{"compound": "InAl3GaPAs4", "space_group": "Cm", "method": "PBEsol0", "ΔH_mix relative to InAl4PAs4 (Cm) and InGa4PAs4 (Cm) [meV per atom]": -0.456}